Computed values

HSE06 run on ZrTe (P-6m2), -1.5% uniaxial strain along [1-100] finished: calculated band gap = 0.0 eV
HSE06+D3(BJ) run on C6H16Cu2N2O12 (P-1), at 0.5 GPa finished: calculated band gap = 0.7 eV
HSEsol run on HgSr2Ge (Fm-3m) finished: calculated band gap = 0.2 eV
HSE06 run on Pt3PdSi4 (P-1), [100] axis strained uniaxially by -4.5% finished: calculated band gap = 0.0 eV